DFT results

Si-H oxidation step for SiGe in aqueous PAA (peracetic acid) modeled with the Si(GeH3)2(OH)-H cluster, 3 additional explicit water molecules, 1 M etchant, stepwise oxidation; PBE0-D3(BJ)/SMD//B3LYP-D4 (remark: this method missed its lab check); G_rel of the product complex (25 °C, reference: infinitely separated reactants) -421.4 kJ mol⁻¹
the aqueous cleavage of the Si-O bond of Si(OH)3-OGa(OH)2(H2O) (a cluster model of a silicate of Ga) by HF, 3 further explicit waters, etchant at 1 mol/L, associative path; r2SCAN-D4/SMD//B3LYP-D4 (remark: this method missed its lab check; includes the metal's uptake of water; the metal may hold too few waters; forms with a further bridge, which can be much lower, were left out); G_rel of the product complex (25 °C, reference: infinitely separated reactants) -21.1 kJ mol⁻¹
aqueous cleavage of the Sn-O bond of Sn(OH)3-OIn(OH)2(H2O) (a cluster model of an oxide of In, Ga, Zn or Sn, such as IGZO or ITO) by HF2⁻, 1 M etchant, 3 more waters treated explicitly, bond from the metal to the incoming group forms first; r2SCAN-D4/SMD//B3LYP-D4 (remark: this method missed its lab check; includes the metal's uptake of water; the metal may hold too few waters; forms with a further bridge, which can be much lower, were left out); G_rel of the product complex (25 °C, reference: infinitely separated reactants) -113.4 kJ mol⁻¹
aqueous-phase scission of the germanium–silicon bond in Ge(OH)3-SiH3 (a molecular model for SiGe) by the OH⁻ ion, 3 additional explicit water molecules, 1 M etchant, associative mechanism; LC-ωPBE-D3(BJ)/SMD//B3LYP-D4 (remark: this method missed its lab check); G_rel of the product complex (25 °C, reference: infinitely separated reactants) -18.9 kJ mol⁻¹
rupture of the Si–N linkage of Si(NH2)3–NHSi(NH2)3 (a molecular model of silicon nitride) on reaction with the F⁻ ion in water, 3 additional explicit water molecules, 1 M etchant, associative mechanism; ωB97M-V/SMD//B3LYP-D4 (remark: this method missed its lab check); G_rel of the product complex (25 °C, reference: infinitely separated reactants) 48.5 kJ mol⁻¹
silicon nitride wet-etch step in which aqueous HF with H3PO4 breaks the Si-N bond of the model cluster Si(NHSiH3)3-NH2, associative route in 1 M pre-associated etchant with 3 extra explicit solvent waters; LC-ωPBE-D3(BJ)/SMD//B3LYP-D4 (remark: this method missed its lab check); G_rel of the product complex (25 °C, reference: infinitely separated reactants) -78.1 kJ mol⁻¹
scission of the Si-N bond of Si(NH2)F2-NH2 (a Si3N4 model cluster) by OH⁻ in aqueous solution, 3 additional explicit water molecules, 1 M etchant, associative mechanism; LC-ωPBE-D3(BJ)/SMD//B3LYP-D4 (remark: this method missed its lab check); G_rel of the product complex (25 °C, reference: infinitely separated reactants) -73.1 kJ mol⁻¹
rupture of the Si–N linkage of Si(NH2)3–NHSiH3 (a molecular model of silicon nitride) on reaction with the F⁻ ion in water, 3 additional explicit water molecules, 1 M etchant, associative mechanism; PBE0-D3(BJ)/SMD//B3LYP-D4 (remark: this method missed its lab check); G_rel of the product complex (25 °C, reference: infinitely separated reactants) 13.6 kJ mol⁻¹
the aqueous cleavage of the Si-N bond of Si(CH3)2(NH2)-NHSiH3 (a cluster model of SiCN) by acid hydrolysis with H3O⁺, 3 further explicit waters, etchant at 1 mol/L, associative path; r2SCAN-D4/SMD//B3LYP-D4 (remark: this method missed its lab check); G_rel of the product complex (25 °C, reference: infinitely separated reactants) -59.8 kJ mol⁻¹
OH⁻-induced Ge–Ge cleavage of Ge(OH)3-GeH3 in water (cluster model for Ge), 3 additional explicit water molecules, 1 M etchant, associative mechanism; LC-ωPBE-D3(BJ)/SMD//B3LYP-D4 (remark: this method missed its lab check); G_rel of the product complex (25 °C, reference: infinitely separated reactants) 0.4 kJ mol⁻¹
the aqueous cleavage of the Ga-O bond of Ga(OH)2(H2O)-OSn(OH)3 (a cluster model of an oxide of In, Ga, Zn or Sn, such as IGZO or ITO) by oxalic acid, 3 further explicit waters, etchant at 1 mol/L, a path on which the metal first binds the new group; LC-ωPBE-D3(BJ)/SMD//B3LYP-D4 (remark: this method missed its lab check; includes the metal's uptake of water; the metal may hold too few waters; forms with a further bridge, which can be much lower, were left out); G_rel of the product complex (25 °C, reference: infinitely separated reactants) -91.5 kJ mol⁻¹
Hf–O bond-breaking reaction between HF2⁻ and HfF3-OSi(OH)3 (hafnium silicate in the cluster approximation) under aqueous conditions, 1 M etchant, 3 more waters treated explicitly, bond from the metal to the incoming group forms first; r2SCAN-D4/SMD//B3LYP-D4 (remark: this method missed its lab check; includes the metal's uptake of water; the metal may hold too few waters; forms with a further bridge, which can be much lower, were left out); G_rel of the product complex (25 °C, reference: infinitely separated reactants) -145.2 kJ mol⁻¹
aqueous In(OH)2(H2O)-PH2 + H2SO4 reaction (In–P cleavage, InP cluster model), 1 M pre-complexed etchant, +3 explicit H2O, new metal-ligand bond forms first; ωB97M-V/C-PCM//B3LYP-D4 (remark: this method missed its lab check; includes the metal's uptake of water; the metal may hold too few waters); G_rel of the product complex (25 °C, reference: infinitely separated reactants) -90.5 kJ mol⁻¹
acid hydrolysis of the Si–N bond in the silicon nitride cluster model Si(NH2)3-NH2 by H3O⁺ in aqueous solution, 3 additional explicit water molecules, 1 M etchant, associative mechanism; ωB97M-V/C-PCM//B3LYP-D4 (remark: this method missed its lab check); G_rel of the product complex (25 °C, reference: infinitely separated reactants) -137.0 kJ mol⁻¹
wet-etch step in which aqueous F⁻ breaks the Ti-O bond of the TiO2 cluster model Ti(OH)2F-OTi(OH)3, 1 M etchant, 3 more waters treated explicitly, bond from the metal to the incoming group forms first; r2SCAN-D4/SMD//B3LYP-D4 (remark: this method missed its lab check; includes the metal's uptake of water; the metal may hold too few waters; forms with a further bridge, which can be much lower, were left out); G_rel of the product complex (25 °C, reference: infinitely separated reactants) -8.3 kJ mol⁻¹
aqueous cleavage of the Si-H bond of Si-H at a corner of a ten-atom cage cut from silicon and capped with H, as on a (111) face (a cluster model of silicon) by F⁻, 3 additional explicit water molecules, 1 M etchant, associative mechanism; r2SCAN-D4/SMD//B3LYP-D4 (remark: this method missed its lab check); G_rel of the product complex (25 °C, reference: infinitely separated reactants) -3.5 kJ mol⁻¹
the aqueous cleavage of the Si-O bond of Si(OH)3-OGa(OH)2(H2O) (a cluster model of a silicate of Ga) by water, 3 further explicit waters, in pure water, associative path; ωB97M-V/C-PCM//B3LYP-D4 (remark: this method missed its lab check; includes the metal's uptake of water; the metal may hold too few waters; forms with a further bridge, which can be much lower, were left out); G_rel of the product complex (25 °C, reference: infinitely separated reactants) 6.1 kJ mol⁻¹
aqueous etch step in which HF plus H3O⁺ breaks the Si-O bond of Si(OH)F2-OH, associative route in 1 M pre-associated etchant with 3 extra explicit solvent waters; LC-ωPBE-D3(BJ)/SMD//B3LYP-D4 (remark: this method missed its lab check); G_rel of the product complex (25 °C, reference: infinitely separated reactants) 24.9 kJ mol⁻¹
the aqueous cleavage of the Hf-O bond of HfF3-OSi(OH)3 (a cluster model of a silicate of Hf) by HF, 3 further explicit waters, etchant at 1 mol/L, a path on which the metal first binds the new group; LC-ωPBE-D3(BJ)/SMD//B3LYP-D4 (remark: this method missed its lab check; includes the metal's uptake of water; the metal may hold too few waters; forms with a further bridge, which can be much lower, were left out); G_rel of the product complex (25 °C, reference: infinitely separated reactants) -95.3 kJ mol⁻¹
the aqueous cleavage of the Si-Si bond of SiH2(OH)-SiH2OH (a cluster model of silicon) by HF, 3 further explicit waters, etchant at 1 mol/L, associative path; ωB97M-V/SMD//B3LYP-D4 (remark: this method missed its lab check); G_rel of the product complex (25 °C, reference: infinitely separated reactants) -117.5 kJ mol⁻¹
wet-etch reaction in which HF in water breaks the Si-Si bond of silicon modeled as a Si(OH)3-SiH2OH cluster, 3 additional explicit water molecules, 1 M etchant, associative mechanism; DLPNO-CCSD(T)/CBS//B3LYP-D4 plus ωB97M-V/SMD solvation (remark: this method missed its lab check); G_rel of the product complex (25 °C, reference: infinitely separated reactants) -131.4 kJ mol⁻¹
Si-Si scission by F⁻(aq) (Si model cluster: Si(OH)3-SiH2OH), 3 additional explicit water molecules, 1 M etchant, associative mechanism; r2SCAN-D4/SMD//B3LYP-D4 (remark: this method missed its lab check); G_rel of the product complex (25 °C, reference: infinitely separated reactants) -123.5 kJ mol⁻¹
the aqueous cleavage of the Ge-Si bond of Ge(GeH3)2(OH)-SiH3 (a cluster model of SiGe) by OH⁻, 3 further explicit waters, etchant at 1 mol/L, associative path; PBE0-D3(BJ)/SMD//B3LYP-D4 (remark: this method missed its lab check); G_rel of the product complex (25 °C, reference: infinitely separated reactants) 18.5 kJ mol⁻¹
aqueous SiF3-OB(OH)2 + H2O reaction with H3PO4 assistance (Si-O cleavage, borosilicate glass cluster model), 3 additional explicit water molecules, 1 M etchant, associative mechanism; r2SCAN-D4/SMD//B3LYP-D4 (remark: this method missed its lab check); G_rel of the product complex (25 °C, reference: infinitely separated reactants) -2.9 kJ mol⁻¹